1. MoSe2, sheet: GFN1-xTB (tight binding) minimum optical phonon frequency ω_min at the Γ point (imaginary modes negative) 140.4 cm^-1
2. Ni8GeSi7 (No. 6): SevenNet-0 (machine-learned potential) minimum optical phonon frequency ω_min at the Γ point (imaginary modes negative) 72.77 cm^-1